Simulation summary

r2SCAN meta-GGA predicts that Al4ZrC4 (space group P-3m1) (at 4 GPa) has a volume per atom of 11.6 Å3/atom.